DFT results

Calculations on the initial uptake of dicarbonyl(methylcyclopentadienyl)(nitrosyl)molybdenum with no inhibitor on amorphous WO3 with 4.1 OH per nm² (a model of tungsten's native oxide) versus amorphous SiO2 with 4.1 OH per nm² (precursor at 10 Pa) with transition-state theory on optB88-vdW//r²SCAN+rVV10 (no better than guessing on published processes) (remark: r2SCAN+rVV10 missed its lab check on sticking probabilities; first steps on ideal surfaces, not a film's selectivity; one patch of a glass that a learned potential made; the slab has a lower form; this approach missed its lab check on selectivity; uptake on oxidised W may be too low) yield a log₁₀ of the uptake-rate ratio of oxidized W to SiO2 at 250 °C of 6.1 and a log₁₀ of the uptake-rate ratio of oxidized W to SiO2 at 350 °C of 5.1.